Computed values

compound; space group; case; method; unit-cell parameter a [Å]; cell length c [Å]; average of the 12 shortest interatomic distances from the doping site [Å]; per-atom volume change ΔV/V0 [%]
Co6NiCu3; P3m1; Pd substituting for Cu (site 1 of 3), 11.1% Pd; DFT (r2SCAN); 2.488; 20.70; 2.547; 1.409